Computed values

[DFT-LDA] graphite (C) (No. 194): energy per atom referenced to form 1 in space group R-3m = -4.54 meV atom⁻¹, GH = 122.7 GPa, Hill-averaged Young's modulus = 294.5 GPa, Hill-averaged Poisson ratio = 0.201; vs experiment: shear modulus = 9.7 GPa (graphite, polycrystal, 298 K, isotropic graphite, extrapolated to zero porosity), Young's modulus = 979 GPa (graphite, single crystal, 298 K, whisker, along whisker axis), Poisson's ratio = 0.31 (graphite, polycrystal, 298 K, isotropic graphite, extrapolated to zero porosity)